Relaxed structures from a DFT study of these cases:
- a 2-atom W cluster on Si(100)-(2×1), with one Cl on each dimer atom
- a single W adatom on Si(100)-(2×1), with one Cl on each dimer atom
- a 3-atom W cluster on Si(100)-(2×1), with one Cl on each dimer atom

They can include metastable forms and reference structures, such as a clean host or a free molecule. Learned potentials proposed many of the starting structures, and made any amorphous part.

A slab (Cl8H16Si56W, net moment 2 μB), relaxed in r2SCAN+rVV10 with the first 32 atoms held:
81
Lattice="10.8715 0 0 0 10.8715 0 0 0 29.4" pbc="T T F"
H 0.806 0.807 2.004
H 6.24 0.805 2
H 1.913 1.914 2.004
H 7.35 1.915 2
H 3.524 3.525 2.004
H 8.958 3.523 2
H 4.631 4.632 2.004
H 10.068 4.633 2
H 0.804 6.241 2
H 6.241 6.242 2.004
H 1.914 7.351 2
H 7.349 7.35 2.004
H 3.522 8.959 2
H 8.959 8.96 2.004
H 4.632 10.069 2
H 10.066 10.068 2.004
Si 0 0.001 2.927
Si 5.436 0.001 2.927
Si 2.718 2.719 2.927
Si 8.154 2.719 2.927
Si 0 5.437 2.927
Si 5.436 5.437 2.927
Si 2.718 8.155 2.927
Si 8.154 8.155 2.927
Si 4.077 1.36 4.286
Si 9.513 1.36 4.286
Si 1.359 4.078 4.286
Si 6.795 4.078 4.286
Si 4.077 6.796 4.286
Si 9.513 6.796 4.286
Si 1.359 9.514 4.286
Si 6.795 9.514 4.286
Si 8.138 0.016 5.644
Si 5.457 2.689 5.637
Si 10.857 2.735 5.645
Si 8.184 5.416 5.636
Si 2.697 5.464 5.642
Si 0.014 8.14 5.647
Si 5.408 8.176 5.642
Si 2.733 10.859 5.646
Si 1.355 1.36 6.947
Si 4.077 4.072 6.908
Si 6.801 6.796 6.908
Si 9.514 9.518 6.947
Si 6.786 1.341 7.069
Si 9.533 4.088 7.069
Si 1.366 6.817 7.074
Si 4.054 9.506 7.073
Si 5.468 5.405 8.211
Si 2.711 2.747 8.254
Si 8.126 8.162 8.252
Si 0.018 10.855 8.289
Si 8.165 2.709 8.426
Si 0.021 5.465 8.469
Si 2.7 8.172 8.504
Si 5.407 10.852 8.466
Si 4.173 6.701 9.641
Si 9.563 1.312 9.706
Si 3.992 1.415 9.704
Si 6.759 4.113 9.674
Si 9.456 6.881 9.705
Si 1.446 4.069 9.754
Si 6.804 9.428 9.75
Si 1.291 9.58 9.843
Si 0.465 2.277 10.921
Si 4.985 3.178 10.882
Si 7.693 5.888 10.882
Si 8.593 10.413 10.917
Si 2.184 0.593 10.971
Si 3.321 4.9 10.959
Si 5.973 7.557 10.959
Si 10.274 8.692 10.971
W 4.272 6.603 12.415
Cl 2.671 8.164 12.465
Cl 8.076 0.05 12.845
Cl 5.55 2.665 12.8
Cl 8.211 5.319 12.797
Cl 10.831 2.787 12.852
Cl 2.669 0.444 12.97
Cl 10.407 8.214 12.974
Cl 4.888 6.005 14.474

A slab (Cl8H16Si56W, net moment 2 μB), relaxed in PBEsol with the first 32 atoms held:
81
Lattice="10.8715 0 0 0 10.8715 0 0 0 29.4" pbc="T T F"
H 0.806 0.807 2.004
H 6.24 0.805 2
H 1.913 1.914 2.004
H 7.35 1.915 2
H 3.524 3.525 2.004
H 8.958 3.523 2
H 4.631 4.632 2.004
H 10.068 4.633 2
H 0.804 6.241 2
H 6.241 6.242 2.004
H 1.914 7.351 2
H 7.349 7.35 2.004
H 3.522 8.959 2
H 8.959 8.96 2.004
H 4.632 10.069 2
H 10.066 10.068 2.004
Si 0 0.001 2.927
Si 5.436 0.001 2.927
Si 2.718 2.719 2.927
Si 8.154 2.719 2.927
Si 0 5.437 2.927
Si 5.436 5.437 2.927
Si 2.718 8.155 2.927
Si 8.154 8.155 2.927
Si 4.077 1.36 4.286
Si 9.513 1.36 4.286
Si 1.359 4.078 4.286
Si 6.795 4.078 4.286
Si 4.077 6.796 4.286
Si 9.513 6.796 4.286
Si 1.359 9.514 4.286
Si 6.795 9.514 4.286
Si 8.139 0.017 5.642
Si 5.457 2.689 5.633
Si 10.856 2.735 5.642
Si 8.184 5.416 5.633
Si 2.697 5.465 5.638
Si 0.013 8.14 5.642
Si 5.408 8.176 5.638
Si 2.733 10.86 5.642
Si 1.354 1.358 6.944
Si 4.077 4.072 6.903
Si 6.801 6.796 6.902
Si 9.515 9.519 6.943
Si 6.787 1.342 7.062
Si 9.531 4.087 7.062
Si 1.365 6.818 7.064
Si 4.054 9.508 7.064
Si 2.709 2.748 8.247
Si 5.473 5.4 8.205
Si 8.126 8.164 8.247
Si 0.023 10.85 8.288
Si 8.164 2.709 8.416
Si 0.017 5.464 8.453
Si 2.698 8.174 8.485
Si 5.408 10.856 8.452
Si 4.171 6.703 9.619
Si 9.563 1.311 9.694
Si 3.994 1.416 9.691
Si 1.442 4.071 9.736
Si 6.761 4.112 9.671
Si 9.456 6.879 9.691
Si 6.802 9.432 9.734
Si 1.301 9.571 9.837
Si 2.183 0.596 10.948
Si 0.467 2.276 10.901
Si 4.979 3.184 10.87
Si 3.316 4.901 10.937
Si 7.688 5.894 10.87
Si 5.972 7.56 10.936
Si 10.274 8.691 10.948
Si 8.595 10.408 10.9
W 4.251 6.623 12.355
Cl 2.669 8.186 12.38
Cl 8.09 0.03 12.839
Cl 5.529 2.658 12.793
Cl 10.847 2.779 12.842
Cl 8.216 5.343 12.791
Cl 2.654 0.443 12.955
Cl 10.42 8.224 12.957
Cl 4.885 5.999 14.383

A slab (Cl8H16Si56W, net moment 2 μB), relaxed in rev-vdW-DF2 with the first 32 atoms held:
81
Lattice="10.8715 0 0 0 10.8715 0 0 0 29.4" pbc="T T F"
H 0.806 0.807 2.004
H 6.24 0.805 2
H 1.913 1.914 2.004
H 7.35 1.915 2
H 3.524 3.525 2.004
H 8.958 3.523 2
H 4.631 4.632 2.004
H 10.068 4.633 2
H 0.804 6.241 2
H 6.241 6.242 2.004
H 1.914 7.351 2
H 7.349 7.35 2.004
H 3.522 8.959 2
H 8.959 8.96 2.004
H 4.632 10.069 2
H 10.066 10.068 2.004
Si 0 0.001 2.927
Si 5.436 0.001 2.927
Si 2.718 2.719 2.927
Si 8.154 2.719 2.927
Si 0 5.437 2.927
Si 5.436 5.437 2.927
Si 2.718 8.155 2.927
Si 8.154 8.155 2.927
Si 4.077 1.36 4.286
Si 9.513 1.36 4.286
Si 1.359 4.078 4.286
Si 6.795 4.078 4.286
Si 4.077 6.796 4.286
Si 9.513 6.796 4.286
Si 1.359 9.514 4.286
Si 6.795 9.514 4.286
Si 5.455 2.69 5.646
Si 8.183 5.418 5.646
Si 8.139 0.015 5.655
Si 10.858 2.734 5.655
Si 2.698 5.464 5.652
Si 0.014 8.141 5.657
Si 5.409 8.175 5.652
Si 2.732 10.86 5.657
Si 4.077 4.072 6.929
Si 6.8 6.796 6.929
Si 1.355 1.359 6.97
Si 9.514 9.518 6.969
Si 6.786 1.341 7.084
Si 9.533 4.088 7.084
Si 1.368 6.819 7.09
Si 4.053 9.505 7.09
Si 5.47 5.402 8.242
Si 2.71 2.748 8.284
Si 8.125 8.163 8.283
Si 0.019 10.854 8.323
Si 8.165 2.709 8.448
Si 0.02 5.466 8.489
Si 2.702 8.17 8.532
Si 5.407 10.853 8.487
Si 9.559 1.315 9.742
Si 3.994 1.413 9.739
Si 6.763 4.11 9.713
Si 4.176 6.698 9.681
Si 9.459 6.88 9.739
Si 1.444 4.076 9.789
Si 6.797 9.43 9.785
Si 1.296 9.575 9.885
Si 4.988 3.175 10.926
Si 7.696 5.886 10.926
Si 2.185 0.597 11.013
Si 0.46 2.285 10.962
Si 3.315 4.9 11.018
Si 5.973 7.561 11.017
Si 10.271 8.691 11.014
Si 8.586 10.416 10.959
W 4.268 6.607 12.47
Cl 2.67 8.174 12.511
Cl 8.235 5.304 12.848
Cl 8.062 0.046 12.904
Cl 5.565 2.641 12.85
Cl 10.833 2.804 12.909
Cl 2.675 0.46 13.029
Cl 10.396 8.207 13.032
Cl 4.913 5.976 14.513

A slab (Cl8H16Si56W), relaxed in r2SCAN+rVV10 with the first 32 atoms held:
81
Lattice="10.8715 0 0 0 10.8715 0 0 0 29.4" pbc="T T F"
H 0.806 0.807 2.004
H 6.24 0.805 2
H 1.913 1.914 2.004
H 7.35 1.915 2
H 3.524 3.525 2.004
H 8.958 3.523 2
H 4.631 4.632 2.004
H 10.068 4.633 2
H 0.804 6.241 2
H 6.241 6.242 2.004
H 1.914 7.351 2
H 7.349 7.35 2.004
H 3.522 8.959 2
H 8.959 8.96 2.004
H 4.632 10.069 2
H 10.066 10.068 2.004
Si 0 0.001 2.927
Si 5.436 0.001 2.927
Si 2.718 2.719 2.927
Si 8.154 2.719 2.927
Si 0 5.437 2.927
Si 5.436 5.437 2.927
Si 2.718 8.155 2.927
Si 8.154 8.155 2.927
Si 4.077 1.36 4.286
Si 9.513 1.36 4.286
Si 1.359 4.078 4.286
Si 6.795 4.078 4.286
Si 4.077 6.796 4.286
Si 9.513 6.796 4.286
Si 1.359 9.514 4.286
Si 6.795 9.514 4.286
Si 8.139 0.032 5.645
Si 5.451 2.689 5.645
Si 10.838 2.753 5.635
Si 8.176 5.414 5.642
Si 2.687 5.452 5.645
Si 0.031 8.14 5.645
Si 5.413 8.178 5.642
Si 2.752 10.839 5.635
Si 1.359 1.36 6.849
Si 4.107 4.109 6.945
Si 6.795 6.796 6.916
Si 9.482 9.483 6.945
Si 6.794 1.36 7.062
Si 9.508 4.083 7.075
Si 1.359 6.796 7.062
Si 4.081 9.51 7.076
Si 2.736 2.737 8.241
Si 10.854 10.855 8.24
Si 5.456 5.457 8.27
Si 8.133 8.135 8.271
Si 8.139 2.721 8.45
Si -0.001 5.452 8.45
Si 5.45 0 8.451
Si 2.719 8.141 8.451
W 1.358 1.361 9.557
Si 6.73 4.136 9.726
Si 4.135 6.731 9.726
Si 9.455 6.861 9.726
Si 6.859 9.456 9.726
Si 4.071 1.302 9.845
Si 9.518 1.419 9.844
Si 1.301 4.073 9.843
Si 1.417 9.52 9.845
Si 4.925 3.218 10.938
Si 3.216 4.927 10.938
Si 7.653 5.938 10.936
Si 5.937 7.654 10.936
Si 10.373 8.666 10.938
Si 8.664 10.375 10.937
Si 2.553 0.166 11.203
Si 0.162 2.557 11.201
Cl 5.426 2.776 12.89
Cl 2.774 5.427 12.889
Cl 8.147 5.444 12.873
Cl 5.444 8.146 12.874
Cl 10.815 8.166 12.889
Cl 8.164 10.818 12.888
Cl 10.825 2.768 13.213
Cl 2.754 10.838 13.217

A slab (Cl8H16Si56W), relaxed in PBEsol with the first 32 atoms held:
81
Lattice="10.8715 0 0 0 10.8715 0 0 0 29.4" pbc="T T F"
H 0.806 0.807 2.004
H 6.24 0.805 2
H 1.913 1.914 2.004
H 7.35 1.915 2
H 3.524 3.525 2.004
H 8.958 3.523 2
H 4.631 4.632 2.004
H 10.068 4.633 2
H 0.804 6.241 2
H 6.241 6.242 2.004
H 1.914 7.351 2
H 7.349 7.35 2.004
H 3.522 8.959 2
H 8.959 8.96 2.004
H 4.632 10.069 2
H 10.066 10.068 2.004
Si 0 0.001 2.927
Si 5.436 0.001 2.927
Si 2.718 2.719 2.927
Si 8.154 2.719 2.927
Si 0 5.437 2.927
Si 5.436 5.437 2.927
Si 2.718 8.155 2.927
Si 8.154 8.155 2.927
Si 4.077 1.36 4.286
Si 9.513 1.36 4.286
Si 1.359 4.078 4.286
Si 6.795 4.078 4.286
Si 4.077 6.796 4.286
Si 9.513 6.796 4.286
Si 1.359 9.514 4.286
Si 6.795 9.514 4.286
Si 8.137 0.034 5.642
Si 5.452 2.687 5.642
Si 10.838 2.753 5.632
Si 8.178 5.413 5.639
Si 2.686 5.454 5.642
Si 0.033 8.138 5.642
Si 5.412 8.179 5.639
Si 2.752 10.839 5.632
Si 1.359 1.36 6.848
Si 4.115 4.117 6.938
Si 6.795 6.796 6.909
Si 9.474 9.475 6.938
Si 6.795 1.36 7.058
Si 9.509 4.082 7.067
Si 1.359 6.796 7.058
Si 4.081 9.51 7.067
Si 2.746 2.747 8.232
Si 10.844 10.844 8.232
Si 5.46 5.461 8.27
Si 8.129 8.13 8.27
Si 5.446 0.001 8.439
Si 8.144 2.72 8.439
Si 0 5.447 8.439
Si 2.719 8.145 8.439
W 1.359 1.36 9.54
Si 6.735 4.131 9.714
Si 4.13 6.737 9.714
Si 9.46 6.855 9.715
Si 6.854 9.461 9.714
Si 4.061 1.301 9.827
Si 9.529 1.42 9.827
Si 1.3 4.062 9.827
Si 1.419 9.53 9.827
Si 4.92 3.218 10.91
Si 3.217 4.921 10.91
Si 7.651 5.94 10.917
Si 5.939 7.652 10.917
Si 10.373 8.671 10.909
Si 8.67 10.374 10.909
Si 2.543 0.176 11.204
Si 0.175 2.544 11.203
Cl 5.402 2.781 12.87
Cl 2.779 5.403 12.87
Cl 8.125 5.466 12.867
Cl 5.464 8.127 12.867
Cl 10.81 8.19 12.87
Cl 8.188 10.812 12.87
Cl 10.819 2.773 13.214
Cl 2.772 10.819 13.214

A slab (Cl8H16Si56W), relaxed in rev-vdW-DF2 with the first 32 atoms held:
81
Lattice="10.8715 0 0 0 10.8715 0 0 0 29.4" pbc="T T F"
H 0.806 0.807 2.004
H 6.24 0.805 2
H 1.913 1.914 2.004
H 7.35 1.915 2
H 3.524 3.525 2.004
H 8.958 3.523 2
H 4.631 4.632 2.004
H 10.068 4.633 2
H 0.804 6.241 2
H 6.241 6.242 2.004
H 1.914 7.351 2
H 7.349 7.35 2.004
H 3.522 8.959 2
H 8.959 8.96 2.004
H 4.632 10.069 2
H 10.066 10.068 2.004
Si 0 0.001 2.927
Si 5.436 0.001 2.927
Si 2.718 2.719 2.927
Si 8.154 2.719 2.927
Si 0 5.437 2.927
Si 5.436 5.437 2.927
Si 2.718 8.155 2.927
Si 8.154 8.155 2.927
Si 4.077 1.36 4.286
Si 9.513 1.36 4.286
Si 1.359 4.078 4.286
Si 6.795 4.078 4.286
Si 4.077 6.796 4.286
Si 9.513 6.796 4.286
Si 1.359 9.514 4.286
Si 6.795 9.514 4.286
Si 10.839 2.751 5.647
Si 2.75 10.841 5.647
Si 8.139 0.032 5.655
Si 5.45 2.689 5.655
Si 8.177 5.415 5.653
Si 2.688 5.451 5.655
Si 0.031 8.141 5.655
Si 5.414 8.177 5.653
Si 1.359 1.36 6.877
Si 6.795 6.796 6.938
Si 4.112 4.113 6.966
Si 9.477 9.478 6.966
Si 6.795 1.36 7.078
Si 9.509 4.082 7.093
Si 1.359 6.796 7.078
Si 4.081 9.51 7.092
Si 2.743 2.744 8.277
Si 5.458 5.459 8.304
Si 8.131 8.132 8.304
Si 10.847 10.848 8.276
Si 5.45 0.001 8.474
Si 8.139 2.72 8.474
Si 0 5.452 8.474
Si 2.719 8.14 8.474
W 1.359 1.36 9.603
Si 6.732 4.131 9.764
Si 4.13 6.733 9.764
Si 9.459 6.858 9.765
Si 6.857 9.46 9.764
Si 4.078 1.296 9.888
Si 9.512 1.425 9.888
Si 1.295 4.079 9.887
Si 1.424 9.513 9.887
Si 4.927 3.214 10.986
Si 3.212 4.928 10.986
Si 7.656 5.935 10.981
Si 5.934 7.657 10.981
Si 10.377 8.664 10.985
Si 8.663 10.378 10.985
Si 2.561 0.158 11.261
Si 0.157 2.562 11.261
Cl 5.439 2.763 12.948
Cl 2.762 5.441 12.948
Cl 8.15 5.44 12.934
Cl 5.439 8.151 12.933
Cl 10.827 8.152 12.948
Cl 8.151 10.829 12.948
Cl 10.83 2.761 13.293
Cl 2.76 10.831 13.293

A slab (Cl8H16Si56W2), relaxed in r2SCAN+rVV10 with the first 32 atoms held:
82
Lattice="10.8715 0 0 0 10.8715 0 0 0 29.4" pbc="T T F"
H 0.806 0.807 2.004
H 6.24 0.805 2
H 1.913 1.914 2.004
H 7.35 1.915 2
H 3.524 3.525 2.004
H 8.958 3.523 2
H 4.631 4.632 2.004
H 10.068 4.633 2
H 0.804 6.241 2
H 6.241 6.242 2.004
H 1.914 7.351 2
H 7.349 7.35 2.004
H 3.522 8.959 2
H 8.959 8.96 2.004
H 4.632 10.069 2
H 10.066 10.068 2.004
Si 0 0.001 2.927
Si 5.436 0.001 2.927
Si 2.718 2.719 2.927
Si 8.154 2.719 2.927
Si 0 5.437 2.927
Si 5.436 5.437 2.927
Si 2.718 8.155 2.927
Si 8.154 8.155 2.927
Si 4.077 1.36 4.286
Si 9.513 1.36 4.286
Si 1.359 4.078 4.286
Si 6.795 4.078 4.286
Si 4.077 6.796 4.286
Si 9.513 6.796 4.286
Si 1.359 9.514 4.286
Si 6.795 9.514 4.286
Si 5.461 2.697 5.64
Si 10.852 2.734 5.646
Si 8.183 5.398 5.639
Si 2.702 5.459 5.644
Si 0.006 8.144 5.639
Si 5.416 8.174 5.63
Si 2.732 10.856 5.643
Si 8.138 0.033 5.657
Si 1.345 1.351 6.941
Si 4.087 4.073 6.923
Si 6.788 6.775 6.893
Si 9.511 9.518 6.947
Si 6.811 1.395 7.094
Si 9.511 4.054 7.09
Si 1.339 6.799 7.054
Si 4.088 9.523 7.055
Si 2.716 2.724 8.237
Si 5.467 5.418 8.242
Si 8.107 8.148 8.214
Si 10.869 10.866 8.3
Si 5.444 0.024 8.448
Si 2.711 8.158 8.414
Si 10.868 5.427 8.46
Si 8.164 2.731 8.554
Si 4.088 6.698 9.631
Si 4.046 1.465 9.71
Si 1.404 3.994 9.726
Si 9.41 6.858 9.664
Si 6.835 9.435 9.672
Si 1.371 9.583 9.736
Si 9.552 1.244 9.827
Si 6.793 4.246 9.819
Si 10.438 8.613 10.845
Si 4.96 3.272 10.944
Si 3.2 4.936 10.912
Si 5.772 7.718 10.854
Si 2.275 0.536 10.95
Si 0.51 2.188 10.957
Si 8.616 10.257 10.976
Si 7.551 6.151 11.108
W 9.555 6.834 12.351
Cl 4.971 8.333 12.649
Cl 2.671 5.484 12.83
Cl 2.864 0.214 12.892
Cl 0.026 2.663 12.905
Cl 5.47 2.79 12.886
W 9.102 9.014 13.075
Cl 0.151 9.574 14.106
Cl 10.155 5.833 14.267
Cl 7.5 9.161 14.646

A slab (Cl8H16Si56W2), relaxed in PBEsol with the first 32 atoms held:
82
Lattice="10.8715 0 0 0 10.8715 0 0 0 29.4" pbc="T T F"
H 0.806 0.807 2.004
H 6.24 0.805 2
H 1.913 1.914 2.004
H 7.35 1.915 2
H 3.524 3.525 2.004
H 8.958 3.523 2
H 4.631 4.632 2.004
H 10.068 4.633 2
H 0.804 6.241 2
H 6.241 6.242 2.004
H 1.914 7.351 2
H 7.349 7.35 2.004
H 3.522 8.959 2
H 8.959 8.96 2.004
H 4.632 10.069 2
H 10.066 10.068 2.004
Si 0 0.001 2.927
Si 5.436 0.001 2.927
Si 2.718 2.719 2.927
Si 8.154 2.719 2.927
Si 0 5.437 2.927
Si 5.436 5.437 2.927
Si 2.718 8.155 2.927
Si 8.154 8.155 2.927
Si 4.077 1.36 4.286
Si 9.513 1.36 4.286
Si 1.359 4.078 4.286
Si 6.795 4.078 4.286
Si 4.077 6.796 4.286
Si 9.513 6.796 4.286
Si 1.359 9.514 4.286
Si 6.795 9.514 4.286
Si 5.462 2.697 5.637
Si 10.852 2.734 5.642
Si 8.185 5.396 5.636
Si 2.702 5.46 5.641
Si 0.004 8.146 5.636
Si 5.416 8.174 5.626
Si 2.732 10.856 5.64
Si 8.137 0.033 5.654
Si 1.342 1.349 6.936
Si 4.087 4.072 6.919
Si 6.786 6.773 6.886
Si 9.507 9.518 6.945
Si 1.337 6.798 7.044
Si 4.089 9.523 7.045
Si 6.814 1.399 7.087
Si 9.511 4.051 7.083
Si 2.714 2.723 8.23
Si 5.468 5.417 8.238
Si 8.104 8.145 8.21
Si 10.866 10.867 8.297
Si 5.445 0.026 8.431
Si -0.001 5.425 8.446
Si 2.71 8.159 8.397
Si 8.165 2.733 8.547
Si 4.08 6.698 9.616
Si 9.414 6.852 9.649
Si 4.053 1.466 9.693
Si 1.4 3.994 9.715
Si 6.828 9.437 9.659
Si 1.376 9.585 9.718
Si 9.547 1.244 9.819
Si 6.803 4.254 9.809
Si 5.764 7.72 10.837
Si 10.433 8.623 10.817
Si 2.278 0.538 10.925
Si 0.514 2.182 10.939
Si 4.963 3.278 10.92
Si 3.204 4.931 10.891
Si 8.619 10.246 10.95
Si 7.546 6.167 11.089
W 9.559 6.824 12.308
Cl 4.971 8.312 12.648
Cl 2.7 5.463 12.823
Cl 2.853 0.202 12.875
Cl 0.056 2.639 12.9
Cl 5.446 2.804 12.874
W 9.101 9.005 13.046
Cl 0.148 9.559 14.059
Cl 10.145 5.808 14.209
Cl 7.492 9.144 14.596

A slab (Cl8H16Si56W2), relaxed in rev-vdW-DF2 with the first 32 atoms held:
82
Lattice="10.8715 0 0 0 10.8715 0 0 0 29.4" pbc="T T F"
H 0.806 0.807 2.004
H 6.24 0.805 2
H 1.913 1.914 2.004
H 7.35 1.915 2
H 3.524 3.525 2.004
H 8.958 3.523 2
H 4.631 4.632 2.004
H 10.068 4.633 2
H 0.804 6.241 2
H 6.241 6.242 2.004
H 1.914 7.351 2
H 7.349 7.35 2.004
H 3.522 8.959 2
H 8.959 8.96 2.004
H 4.632 10.069 2
H 10.066 10.068 2.004
Si 0 0.001 2.927
Si 5.436 0.001 2.927
Si 2.718 2.719 2.927
Si 8.154 2.719 2.927
Si 0 5.437 2.927
Si 5.436 5.437 2.927
Si 2.718 8.155 2.927
Si 8.154 8.155 2.927
Si 4.077 1.36 4.286
Si 9.513 1.36 4.286
Si 1.359 4.078 4.286
Si 6.795 4.078 4.286
Si 4.077 6.796 4.286
Si 9.513 6.796 4.286
Si 1.359 9.514 4.286
Si 6.795 9.514 4.286
Si 5.46 2.698 5.649
Si 8.183 5.398 5.65
Si 0.004 8.146 5.649
Si 5.416 8.174 5.639
Si 8.139 0.031 5.668
Si 10.854 2.733 5.656
Si 2.702 5.46 5.655
Si 2.731 10.857 5.653
Si 4.086 4.072 6.943
Si 6.787 6.776 6.912
Si 1.344 1.349 6.963
Si 9.511 9.517 6.971
Si 6.811 1.397 7.109
Si 9.512 4.054 7.107
Si 1.337 6.799 7.07
Si 4.088 9.523 7.07
Si 8.104 8.148 8.246
Si 2.714 2.725 8.267
Si 5.468 5.417 8.27
Si 10.87 10.864 8.335
Si 2.71 8.158 8.437
Si 5.444 0.025 8.469
Si 10.866 5.43 8.488
Si 8.166 2.731 8.578
Si 4.05 1.465 9.744
Si 4.083 6.697 9.664
Si 9.408 6.859 9.705
Si 6.832 9.441 9.709
Si 1.399 3.996 9.764
Si 1.377 9.58 9.777
Si 9.545 1.241 9.865
Si 6.801 4.249 9.852
Si 5.765 7.723 10.893
Si 10.444 8.612 10.895
Si 2.279 0.539 10.994
Si 0.502 2.188 10.999
Si 4.971 3.271 10.983
Si 3.199 4.936 10.957
Si 8.604 10.261 11.032
Si 7.544 6.149 11.167
W 9.557 6.823 12.409
Cl 4.947 8.343 12.697
Cl 5.514 2.78 12.932
Cl 2.661 5.492 12.887
Cl 2.879 0.23 12.951
Cl 0.004 2.66 12.96
W 9.107 9.018 13.137
Cl 0.178 9.56 14.157
Cl 10.114 5.818 14.346
Cl 7.483 9.17 14.696

A slab (Cl8H16Si56W3), relaxed in r2SCAN+rVV10 with the first 32 atoms held:
83
Lattice="10.8715 0 0 0 10.8715 0 0 0 29.4" pbc="T T F"
H 0.806 0.807 2.004
H 6.24 0.805 2
H 1.913 1.914 2.004
H 7.35 1.915 2
H 3.524 3.525 2.004
H 8.958 3.523 2
H 4.631 4.632 2.004
H 10.068 4.633 2
H 0.804 6.241 2
H 6.241 6.242 2.004
H 1.914 7.351 2
H 7.349 7.35 2.004
H 3.522 8.959 2
H 8.959 8.96 2.004
H 4.632 10.069 2
H 10.066 10.068 2.004
Si 0 0.001 2.927
Si 5.436 0.001 2.927
Si 2.718 2.719 2.927
Si 8.154 2.719 2.927
Si 0 5.437 2.927
Si 5.436 5.437 2.927
Si 2.718 8.155 2.927
Si 8.154 8.155 2.927
Si 4.077 1.36 4.286
Si 9.513 1.36 4.286
Si 1.359 4.078 4.286
Si 6.795 4.078 4.286
Si 4.077 6.796 4.286
Si 9.513 6.796 4.286
Si 1.359 9.514 4.286
Si 6.795 9.514 4.286
Si 8.134 0.022 5.649
Si 5.459 2.691 5.647
Si 10.856 2.736 5.646
Si 8.182 5.411 5.648
Si 2.692 5.457 5.642
Si 0.009 8.139 5.64
Si 5.423 8.174 5.645
Si 2.737 10.86 5.644
Si 1.357 1.361 6.937
Si 4.071 4.068 6.913
Si 6.807 6.792 6.926
Si 9.507 9.515 6.933
Si 6.795 1.353 7.088
Si 9.524 4.07 7.082
Si 1.336 6.794 7.059
Si 4.093 9.537 7.06
Si 5.385 5.473 8.218
Si 10.852 0.018 8.264
Si 2.716 2.726 8.258
Si 8.153 8.153 8.262
Si 2.695 8.186 8.4
Si 8.172 2.701 8.488
Si 0.008 5.42 8.491
Si 5.456 10.863 8.507
Si 4.097 6.779 9.63
Si 4.029 1.441 9.735
Si 6.743 4.179 9.67
Si 9.448 6.843 9.732
Si 1.308 9.59 9.698
Si 9.569 1.284 9.795
Si 1.446 4.015 9.76
Si 6.859 9.411 9.774
Si 2.233 0.501 10.946
Si 4.839 3.366 10.862
Si 7.57 6.025 10.896
Si 10.421 8.624 10.926
Si 0.522 2.218 10.971
Si 3.121 5.131 10.98
Si 5.814 7.648 10.957
Si 8.678 10.297 10.977
W 6.739 4.021 12.349
Cl 0.152 8.093 12.823
Cl 0.083 2.761 12.914
Cl 2.797 10.865 12.864
W 4.602 4.822 13.004
Cl 8.18 10.571 12.959
W 6.346 6.565 13.144
Cl 7.498 2.823 14.081
Cl 8.245 6.426 14.424
Cl 4.872 7.778 14.386
Cl 4.079 4.223 15.113

A slab (Cl8H16Si56W3), relaxed in r2SCAN+rVV10 with the first 32 atoms held:
83
Lattice="10.8715 0 0 0 10.8715 0 0 0 29.4" pbc="T T F"
H 0.806 0.807 2.004
H 6.24 0.805 2
H 1.913 1.914 2.004
H 7.35 1.915 2
H 3.524 3.525 2.004
H 8.958 3.523 2
H 4.631 4.632 2.004
H 10.068 4.633 2
H 0.804 6.241 2
H 6.241 6.242 2.004
H 1.914 7.351 2
H 7.349 7.35 2.004
H 3.522 8.959 2
H 8.959 8.96 2.004
H 4.632 10.069 2
H 10.066 10.068 2.004
Si 0 0.001 2.927
Si 5.436 0.001 2.927
Si 2.718 2.719 2.927
Si 8.154 2.719 2.927
Si 0 5.437 2.927
Si 5.436 5.437 2.927
Si 2.718 8.155 2.927
Si 8.154 8.155 2.927
Si 4.077 1.36 4.286
Si 9.513 1.36 4.286
Si 1.359 4.078 4.286
Si 6.795 4.078 4.286
Si 4.077 6.796 4.286
Si 9.513 6.796 4.286
Si 1.359 9.514 4.286
Si 6.795 9.514 4.286
Si 8.128 0.025 5.647
Si 5.452 2.703 5.643
Si 10.848 2.745 5.647
Si 2.701 5.446 5.637
Si 8.17 5.421 5.643
Si 0.018 8.133 5.642
Si 5.427 8.172 5.637
Si 2.74 10.855 5.642
Si 1.359 1.368 6.926
Si 4.081 4.08 6.937
Si 6.793 6.792 6.937
Si 9.505 9.514 6.926
Si 6.78 1.365 7.082
Si 9.508 4.093 7.082
Si 1.353 6.768 7.054
Si 4.105 9.52 7.054
Si 0.053 10.82 8.239
Si 2.716 2.717 8.255
Si 5.449 5.424 8.27
Si 8.156 8.157 8.254
Si 2.756 8.117 8.383
Si 5.421 0.024 8.497
Si 8.124 2.748 8.474
Si 10.849 5.452 8.497
Si 1.364 9.509 9.631
Si 9.576 1.297 9.655
Si 1.41 4.009 9.728
Si 4.139 6.735 9.711
Si 6.864 9.463 9.727
Si 3.968 1.427 9.768
Si 6.725 4.148 9.799
Si 9.446 6.905 9.768
Si 0.575 2.103 10.861
Si 3.189 4.959 10.942
Si 5.914 7.684 10.942
Si 8.77 10.298 10.861
Si 2.251 0.337 10.96
Si 4.882 3.232 10.969
Si 7.641 5.99 10.969
Si 10.536 8.621 10.96
W 9.439 1.433 12.33
Cl 5.227 2.706 12.933
Cl 2.632 5.473 12.857
Cl 8.167 5.645 12.933
Cl 5.402 8.242 12.858
W 0.906 0.803 13.034
W 10.071 9.968 13.034
Cl 8.486 2.384 14.097
Cl 1.42 9.456 14.065
Cl 1.296 1.818 15.027
Cl 9.058 9.576 15.026
